DFT results

According to PBEsol (partly with r2SCAN force constants) + T-matrix and Boltzmann transport, Se substituting for N (Se$_\text{N}$) in AlN (1E20 defects/cc, defect charge +1, free-carrier scattering off) (remark: the same calculation in r2SCAN missed its lab check on dopants that give free carriers; the defect's scattering is probably a little low) has a mean phonon-defect scattering rate from the force-constant change alone (2 THz) of 0.25 ns⁻¹, a mean phonon-defect scattering rate from the force-constant change alone (3 THz) of 1.7 ns⁻¹, a mean phonon-defect scattering rate from the force-constant change alone (4 THz) of 13 ns⁻¹, a mean phonon-defect scattering rate from the force-constant change alone (6 THz) of 110 ns⁻¹, a mean phonon-defect scattering rate from the force-constant change alone (8 THz) of 110 ns⁻¹ and a mean phonon-defect scattering rate from the force-constant change alone (12 THz) of 77 ns⁻¹. According to DFT (PBEsol), Gd-doped wurtzite Al$_{0.67}$Sc$_{0.33}$N with Gd on 4.17% of cation sites (stress-free, single Al$_{30}$Sc$_{16}$Gd$_{2}$N$_{48}$ special quasirandom structure, lowest-barrier path found without constraints for polarization reversal in 48 formula units) (remark: not checked against measurements) has a switching barrier of 59.9 meV per formula unit. At the HSE06 on r2SCAN geometries level, an O atom (bonded to 3 Ga; 3.39 Å from the defect) at an O vacancy (charge 0; the missing O was bonded to 3 Ga; nearest metals Ga at 1.2 Å, Ga at 1.9 Å, Ga at 2.5 Å, Ga at 3.3 Å and Ga at 3.4 Å) in amorphous Ga2O3 (remark: such values missed their lab check; a learned potential made the glass; includes a lasting rearrangement of the glass) shows a quadrupole coupling C_Q of ¹⁷O of -5.94 MHz. According to RPBE ΔSCF on r2SCAN+rVV10 geometries, an N atom (bonded to H and 2 C, and to Mo of the surface) of intact adsorbed imidazole on bare Mo(110) surface (coverage 0.89 × 10¹⁴ cm⁻²) (remark: its lab check passed, but had no case like this) has a core-level N 1s binding energy (from the Fermi level, calibrated to one measured line) of 399.77 eV. According to HSE06 hybrid DFT, wurtzite AlN with Mg on 12.5% of the cation sites and Zr on 12.5% of the cation sites, with the dopants confined to every second basal plane (stress-free, Al36Mg6Zr6N48 cell, single domain) (remark: not checked against measurements) has an elastic constant C11 of 326 GPa, an elastic constant C12 of 135 GPa, an elastic constant C13 of 117 GPa, an elastic constant C33 of 283 GPa and an elastic constant C44 of 97 GPa. At the harmonic transition-state theory on RPBE//rev-vdW-DF2 level, the reaction Si(CH3)3(N(C(CH3)(NCH(CH3)2))(CH(CH3)2))* → Si(CH3)2(N(C(CH3)(NCH(CH3)2))(CH(CH3)2))* + CH3* on Cu(111) (remark: the surface itself rearranges; the reactant is unbound in this method, so this means little) shows a log10 of the forward rate constant in s⁻¹ (200 °C) of -18.8, a log10 of the forward rate constant in s⁻¹ (300 °C) of -13.6 and a log10 of the forward rate constant in s⁻¹ (400 °C) of -10.0. According to HSE06 hybrid DFT, missing O atom with N added, near the boundary of amorphous HfO$_{2}$ on amorphous In$_{3}$GaZn$_{2}$O$_{8}$ (a-In$_{3}$GaZn$_{2}$O$_{8}$ side of interface 2, d = 0.5 Å) (remark: one site in one model) has a net spin moment (charge state 0) of 1 μB, a length of the N atom's shortest bond, to Zn (charge state 0) of 1.936 Å, an intrinsic atomic orbital (IAO) charge of the N atom (charge state 0) of -0.90 e and a largest Hirshfeld spin of one atom, on N (charge state 0) of 0.74 μB. At the unimolecular rate theory on PBE0-D3(BJ) level, gaseous CH3NHCCH (10 Pa in 100 Pa N$_{2}$) (remark: the same calculation in ωB97M-V missed its lab check on main-group rates; faster routes may be missing) shows a log10 of an upper bound on the total one-step unimolecular decomposition rate in s⁻¹ (100 °C) of -19.6, a log10 of an upper bound on the total one-step unimolecular decomposition rate in s⁻¹ (200 °C) of -11.9, a log10 of an upper bound on the total one-step unimolecular decomposition rate in s⁻¹ (300 °C) of -7.1, a log10 of an upper bound on the total one-step unimolecular decomposition rate in s⁻¹ (400 °C) of -3.9 and a temperature at which an upper bound on the total one-step unimolecular decomposition rate reaches 0.01 s⁻¹ of 480 °C. According to r2SCAN+rVV10, a shorted capacitor of tetragonal (P4mm) PbZr0.5Ti0.5O3 (001) between RuO2-ended SrRuO3(001) electrodes (17 cation planes thick, ending in PbO, ordered alloy, cubic perovskite SrRuO3 strained to fit the film, abrupt single-domain model, at the interface that the polarization points toward) (remark: not checked against measurements) has an areal density of contacts from the film's Pb to the electrode's Ru of 25.2 per nm², a shortest length of contacts from the film's Pb to the electrode's Ru of 3.27 Å, a mean length of contacts from the film's Pb to the electrode's Ru of 3.28 Å, an areal density of contacts from the film's Pb to the electrode's Sr of 6.3 per nm², a shortest length of contacts from the film's Pb to the electrode's Sr of 3.73 Å and a mean length of contacts from the film's Pb to the electrode's Sr of 3.73 Å. At the B2GP-PLYP-D3(BJ)//ωB97X-D3(BJ) level, the reaction SbOCl(g) → SbCl(g) + O(g) (remark: not checked against measurements) shows a bond dissociation energy at 0 K of 4.53 eV. At the r2SCAN-D4/SMD//B3LYP-D4 level, Si-Si bond breaking by H2O with the aid of F⁻(aq) for silicon modeled as a Si(SiH$_{3}$)(OH)$_{2}$-SiH$_{3}$ cluster (with 3 extra explicit water molecules and 1 M etchant, via an associative route) (remark: this method missed its lab check) shows a Gibbs energy barrier at 25 °C (largest rise from the reactants or any minimum reached first) of 68.0 kJ/mol and a log10 of the Eyring rate per bond in s⁻¹ (25 °C, 1 mol/L of etchant) of 0.9. According to ωB97M-V//ωB97X-D3(BJ), the gas-phase dissociation SiI(NMe2)3⁺ → SiI(NMe2)2 + NMe2⁺ (remark: not checked against measurements; a ground state's spin is unsure; the ion is taken intact, though it has a lower isomer) has a dissociation energy at 0 K of 5.31 eV. According to rev-vdW-DF2, a cluster of 3 Mo atoms on a WS$_{2}$ monolayer (unreacted on the surface) (remark: the same calculation in r2SCAN+rVV10 missed its lab check; the flat form isn't level) has an energy of the heaped or upright form less the flat-lying form of -0.04 eV. According to CCSD(T)//ωB97X-D3(BJ), gaseous SiCl2(NCMe) (name: (acetonitrile)dichlorosilicon) (remark: not checked against measurements) has a vertical ionization energy of 8.33 eV, an adiabatic ionization energy of 7.44 eV, an adiabatic electron affinity (the anion is in loosely held pieces) of 1.28 eV and an anion vertical detachment energy (the anion is in loosely held pieces) of 1.91 eV. According to detailed balance with unit sticking on RPBE//rev-vdW-DF2, adsorbed SiF$_{2}$ on Si-terminated CoSi$_{2}$(111) (remark: the same calculation in rev-vdW-DF2 missed its lab check on binding energies) has a log10 of the desorption rate constant in s⁻¹ (200 °C) of 0.9, a log10 of the desorption rate constant in s⁻¹ (300 °C) of 3.6 and a log10 of the desorption rate constant in s⁻¹ (400 °C) of 5.5. At the r2SCAN+rVV10 level, the reaction Si-N + HF → Si-F + H-N of one molecule with one Si-N bond in amorphous Si$_{3}$N$_{4}$ network (at the product geometry, for one 1.74 Å bond chosen as representative, which had 4 N around the attacked Si and 3 Si around the leaving N, at 93° and 145° to the bond) (remark: a learned potential made the glass; the molecule splits at another bond first; the attacked bond doesn't fully break) shows a Bader charge of the attacked Si of 3.09 e, a Bader charge of the leaving N of -2.03 e, a Bader charge of the molecule's F of -0.90 e and a Bader charge of the transferred H of 0.46 e. At the LC-ωPBE-D3(BJ)/SMD//B3LYP-D4 level, the aqueous oxidation of the Ge-Si bond of Ge(OH)3-SiH3 (a cluster model of SiGe) by H2O2 (3 further explicit waters, etchant at 1 mol/L, multistep oxidation) (remark: this method missed its lab check; the change with temperature is unreliable; ωB97M-V's barriers for Ge and SiGe are far above those from measured etch rates) shows a log10 of the Eyring rate per bond in s⁻¹ (80 °C, 1 mol/L of etchant) of -6.1. At the binary-encounter-Bethe (BEB) theory on Hartree-Fock orbitals with an ωB97M-V threshold level, gaseous n-Si4H10 (name: tetrasilane) (remark: not checked against measurements) shows a total electron-impact ionization cross section at 10 eV of 0.0536 Å², a total electron-impact ionization cross section at 12 eV of 0.670 Å², a total electron-impact ionization cross section at 15 eV of 3.03 Å², a total electron-impact ionization cross section at 20 eV of 7.46 Å², a total electron-impact ionization cross section at 30 eV of 13.3 Å² and a total electron-impact ionization cross section at 50 eV of 16.7 Å². At the DD-RSH-CAM level, an interstitial F atom (F$_\text{i}$) in bixbyite Dy$_{2}$O$_{3}$ (remark: a lower state may be missing; the host's gap may be too wide; this method missed its lab check; 4f levels left out) shows a transition level above valence band (0/-1) of 1.60 eV and a transition level below conduction band (0/-1) of 5.13 eV. According to RPBE//rev-vdW-DF2, *CHNH$_{2}$ decomposition to *NH$_{2}$ + *CH over the Si-terminated (021) facet of ZrSi$_{2}$ (lattice constants c < a < b) has an activation barrier from the adsorbed reactant of 1.40 eV. At the ωB97M-V//r2SCAN+rVV10 level, the etch reaction LaF3(s) + HI(g) → LaF2I(g) + HF(g) of LaF$_{3}$(s) [P-3c1] (remark: only r2SCAN+rVV10 has a lab check's verdict) shows an overall reaction energy per atom removed of 4.70 eV. At the ωB97M-V/SMD//B3LYP-D4 level, Si–C bond cleavage by HF in the low-k organosilicate cluster model Si(OSiH$_{3}$)(OH)$_{2}$-CH$_{3}$ in aqueous solution (with 3 extra explicit water molecules and 1 M etchant, via an associative route) (remark: this method missed its lab check) shows a Gibbs energy barrier at 25 °C (largest rise from the reactants or any minimum reached first) of 162.5 kJ/mol, a log10 of the Eyring rate per bond in s⁻¹ (25 °C, 1 mol/L of etchant) of -15.7 and a log10 of the second-order Eyring rate constant per bond in L mol⁻¹ s⁻¹ (25 °C, dilute limit) of -15.7. At the LAK on r2SCAN geometries level, an In atom (bonded to 6 O; to 5 O without the defect; 3.00 Å from the defect) at interstitial H (charge -1; as a hydroxyl; nearest metals In at 2.6 Å, Ga at 2.7 Å, In at 2.8 Å, In at 2.9 Å and In at 2.9 Å) in amorphous InGaZnO_x (In/Ga/Zn molar ratio 2/2/1) (remark: such values missed their lab check, which had only other elements; a learned potential made the glass; the structure isn't a minimum in HSE06; metals trap two of the electrons, and in HSE06 such forms are almost never as stable as charge +1; includes a lasting rearrangement of the glass) shows a quadrupole coupling C_Q of ¹¹⁵In of 186 MHz. According to r2SCAN + Boltzmann transport with a constant mean free path, Ga$_{6}$La [P4/nbm, no. 125] (r²SCAN geometry) (remark: not checked against measurements) has a transverse orbital magnetoresistance Δρ/ρ (averaged over three axes, with field times mean free path at 100 T nm) of 4.2 %, a transverse orbital magnetoresistance Δρ/ρ (averaged over three axes, with field times mean free path at 1000 T nm) of 97 %, a longitudinal orbital magnetoresistance Δρ/ρ (averaged over three axes, with field times mean free path at 100 T nm) of 0.45 % and a longitudinal orbital magnetoresistance Δρ/ρ (averaged over three axes, with field times mean free path at 1000 T nm) of 5.7 %. According to CCSD(T)//PBE0-D3(BJ), the gas-phase reaction Hf(NMe2)3(OEt) → Hf(NMe2)3(OH) + C2H4 (remark: not checked against measurements) has a reaction enthalpy at 298 K of 59.8 kJ/mol. At the HSE06 hybrid DFT level, Li substituting for Mg (Li$_\text{Mg}$) in MgO (most favourable atomic arrangement for each defect charge) (remark: not checked against measurements) shows a relaxation volume (charge 0) of 0.4 Å³. According to LAK on r2SCAN geometries, a Zn atom (bonded to 3 O at 1.87 to 1.95 Å) in amorphous In-Ga-Zn oxide (In:Ga:Zn = 1:3:2) (defect-free, quenched sample 3) (remark: such values missed their lab check; a learned potential made the glass) has a quadrupole coupling C_Q of ⁶⁷Zn of 46.1 MHz. At the HSE06 hybrid DFT level, Hf$_{0.5}$Zr$_{0.5}$O$_{2}$ in the monoclinic P21/c phase with cation-site fractions of 6.25% La and 6.25% Al and a compensating O-site vacancy fraction of 3.12% (0 GPa, Hf$_{14}$Zr$_{14}$La$_{2}$Al$_{2}$O$_{62}$ quasirandom supercell, single configuration) (remark: not checked against measurements) shows a shortest edge of the pseudocubic cell of 5.145 Å, a middle edge of the pseudocubic cell of 5.195 Å and a longest edge of the pseudocubic cell of 5.312 Å. At the harmonic transition-state theory on r2SCAN+rVV10//rev-vdW-DF2 level, the reaction TiCpCl2* → TiCl2* + (Cp)* on Si-terminated C54-TiSi2(111) (remark: the same calculation in rev-vdW-DF2 missed its lab check on barriers; the surface itself rearranges; the saddle is mainly another motion than the bond's breaking) shows a log10 of the backward rate constant in s⁻¹ (300 °C, per site at unit coverages) of 8.6. At the ωB97M-V/SMD//B3LYP-D4 with no outer waters level, the aqueous conversion of [Ga(C4H5O6)(H2O)5]²⁺ (octahedral, singlet, ligand bound by 1 carboxyl O, protonated at alcohol O ×2 and carboxyl O) to [Ga(C4H5O6)(H2O)4]²⁺ (octahedral, singlet, ligand bound by 1 alcohol OH and 1 carboxyl O, protonated at alcohol O, carboxyl O and coordinated alcohol O) (balanced by liquid water; ligand, in any protonation state: L-tartrate) (remark: not checked against measurements) shows a standard Gibbs energy change at 25 °C of 4.7 kJ/mol. At the RPBE//rev-vdW-DF2 level, the reaction SiClI2* → SiI2* + Cl* on Si-terminated Mo3Si(110) shows an activation barrier from the adsorbed reactant of 0.62 eV. According to ωB97X-D3(BJ), gaseous CFCl (name: chlorofluoromethylene) has a zero-point energy of 0.152 eV.